Simulation summary

We ran r2SCAN on Cl interstitial migration in HfC (Fm-3m) (in its stable configuration Cl displaces C and occupies its site, at the highest-energy transition state for 3D diffusion, Cl coordinated by 4 C and 3 Hf) and found that its partial charge on chlorine from Bader analysis is -0.62 e and its chlorine atomic volume V from Bader partitioning is 12.0 Å3.
We ran r2SCAN on r2SCAN+rVV10 geometries on a Cl atom (bonded to 2 Al) of intact adsorbed [AlMe2Cl]2 on hydroxylated α-cristobalite SiO2(101) (single silanols, 4.9 OH/nm²) (areal coverage of 0.61 per square nanometer) (remark: partly dissociated, with a bond stretched by over 18%) and found that its ground-state partial charge on Cl from Bader analysis is -0.85 e, its Bader charge of Cl with the core hole (hole charge included) is -0.06 e and its adsorbate Bader electron gain in the core-hole state (overstates charge transfer) is 0.07.
When a Cl atom (bonded to Ti, and to Hf of the surface) of intact adsorbed TiCl4 on fluorinated (-111) surface of monoclinic HfO2 with 18.3 F atoms per nm² (areal coverage of 0.76 per square nanometer) is calculated with r2SCAN on r2SCAN+rVV10 geometries (remark: the surface is metastable, as it has a lower form; partly dissociated, with a bond stretched by over 18%; a bond of the surface opens), the ground-state partial charge on Cl from Bader analysis is -0.63 e, the Bader charge of Cl with the core hole (hole charge included) is 0.06 e and the adsorbate Bader electron gain in the core-hole state (overstates charge transfer) is 0.22.
When a Cl atom (in BCl2; bonded to B, and to Zn of the surface) of reacted BCl3 (split into BCl2 (on O and Zn) and Cl (on Zn)) on clean (10-10) surface of wurtzite ZnO (areal coverage of 0.75 per square nanometer) is calculated with r2SCAN on r2SCAN+rVV10 geometries (remark: other products may be lower), the ground-state partial charge on Cl from Bader analysis is -0.68 e, the Bader charge of Cl with the core hole (hole charge included) is 0.03 e and the adsorbate Bader electron gain in the core-hole state (overstates charge transfer) is 0.21.
When a Cl atom (bonded to Si of the surface) of reacted MoO2Cl2 (split into ClMoO2 (on Si) and Cl (on Si)) on bare Si(111), with adatoms and rest atoms (2×2) (coverage 0.65 per nm²) is calculated with r2SCAN on r2SCAN+rVV10 geometries (remark: the real surface's full reconstruction is left out; other products may be lower; less sure, as electrons probably drifted into a level that the hole pulls down), the Bader charge of Cl with the core hole (hole charge included) is -0.04 e and the adsorbate Bader electron gain in the core-hole state (overstates charge transfer) is 0.25.
When an added chlorine atom in amorphous TiN (in one cell, at the most stable site, with nearby atoms Ti 2.37, Ti 2.46, Ti 2.53, Ti 2.61, N 2.67, Ti 2.77 Å away) is calculated with r2SCAN (remark: a most stable site has a host atom moved to another place, and a lower one may have been missed; a learned potential made the glass), the AIM charge of Cl is -0.81 e, the approximate partial atomic volume of chlorine is 9.5 Å3 and the largest shift in a host atom's position (one titanium atom) is 4.06 angstrom.
When interstitial Cl (Cl_{i}) in NbC (Fm-3m) (competing low-energy geometry, Cl_C plus the kicked-out C in an off-lattice position, Cl coordination: 6 Nb + 7 C, d(Cl–nearest ideal C site) = 0.12 Å) is calculated with r2SCAN, the partial charge on chlorine from Bader analysis is -0.81 e and the chlorine atomic volume V from Bader partitioning is 15.0 Å3.
When interstitial Cl in MoN (Pnma) (another low site, Cl takes a site of N and pushes that atom out, Cl next to 6 Mo and 8 N, host N displaced off the lattice sites, 0.10 Å from the nearest ideal N site) is calculated with r2SCAN, the partial charge on chlorine from Bader analysis is -0.81 e and the chlorine atomic volume V from Bader partitioning is 13.4 Å3.
We ran r2SCAN on r2SCAN+rVV10 geometries on a Cl atom (bonded to Mo; accepting an H bond from O) of intact adsorbed MoO2Cl2 on hydroxylated (0001) surface of hexagonal La2O3 with 10.0 OH groups per nm² (areal coverage of 0.83 per square nanometer) (remark: one of several forms of this termination; the surface is metastable, as it has a lower form; partly dissociated, with a bond stretched by over 18%; a bond of the surface opens; a little less sure, as it converged slowly) and found that its Bader charge of Cl with the core hole (hole charge included) is 0.08 e and its adsorbate Bader electron gain in the core-hole state (overstates charge transfer) is 0.26.
When a Cl atom (bonded to Si; one of 2 alike) of intact adsorbed SiCl4 on AlN(10-10), with one NH2 on each top Al and one H on each top N (coverage 1.08 per nm²) is calculated with r2SCAN on r2SCAN+rVV10 geometries, the ground-state partial charge on Cl from Bader analysis is -0.74 e, the Bader charge of Cl with the core hole (hole charge included) is 0.02 e and the adsorbate Bader electron gain in the core-hole state (overstates charge transfer) is 0.15.
We ran r2SCAN on r2SCAN+rVV10 geometries on a Cl atom (bonded to Al, and to 2 Co of the surface) of intact adsorbed AlMe2Cl on clean Co(0001) (areal coverage of 1.19 per square nanometer) (remark: partly dissociated, with a bond stretched by over 18%; at best metastable, as a reacted form is lower) and found that its ground-state partial charge on Cl from Bader analysis is -0.72 e, its Bader charge of Cl with the core hole (hole charge included) is -0.11 e and its adsorbate Bader electron gain in the core-hole state (overstates charge transfer) is 0.57.
When Cl trapped at a vacancy of B in NbB2 (P6/mmm) (nearest neighbors of Cl: 1 B) is calculated with r2SCAN (remark: the real crystal is probably full of vacancies, unlike this ideal one), the partial charge on chlorine from Bader analysis is -1.01 e and the chlorine atomic volume V from Bader partitioning is 13.6 Å3.
We ran r2SCAN on r2SCAN+rVV10 geometries on a Cl atom (bonded to Si, and to Ti of the surface; one of 2 alike) of intact adsorbed SiCl2 on clean (100)-oriented TiN surface (areal coverage of 0.86 per square nanometer) and found that its ground-state partial charge on Cl from Bader analysis is -0.78 e, its Bader charge of Cl with the core hole (hole charge included) is -0.11 e and its adsorbate Bader electron gain in the core-hole state (overstates charge transfer) is 0.56.
When Cl migration by the interstitial mechanism in IrSi (Pnma) (at the highest saddle for diffusion in three dimensions, Cl next to 2 Si and 2 Ir, host Si displaced off the lattice sites) is calculated with r2SCAN, the partial charge on chlorine from Bader analysis is -0.77 e and the chlorine atomic volume V from Bader partitioning is 14.1 Å3.
When Cl trapped at a vacancy of Nb in NbN (P-6m2) (Cl coordination: 6 N + 8 Nb) is calculated with r2SCAN, the partial charge on chlorine from Bader analysis is -0.49 e and the chlorine atomic volume V from Bader partitioning is 15.4 Å3.
When a Cl atom (in ClMoO2; bonded to Mo; accepting 2 H bonds from N) of the adsorbed product of the step N-H* + MoO2Cl2 → N-MoO2Cl* + HCl on θ-TaN(0001), with a full layer of NH in the places of the next N (coverage 1.12 per nm²) is calculated with r2SCAN on r2SCAN+rVV10 geometries (remark: an idealized termination; the program warned about the relaxation's electronic state; the product may have lower forms), the ground-state partial charge on Cl from Bader analysis is -0.57 e, the Bader charge of Cl with the core hole (hole charge included) is 0.03 e and the adsorbate Bader electron gain in the core-hole state (overstates charge transfer) is 0.61.
When a Cl atom (bonded to 2 Al of the surface) of reacted ClF3 (split into Cl (on Al) and 3 × F (on Al)) on clean Al(111) (areal coverage of 0.91 per square nanometer) is calculated with r2SCAN on r2SCAN+rVV10 geometries (remark: other products may be lower), the ground-state partial charge on Cl from Bader analysis is -0.85 e, the Bader charge of Cl with the core hole (hole charge included) is -0.15 e and the adsorbate Bader electron gain in the core-hole state (overstates charge transfer) is 0.33.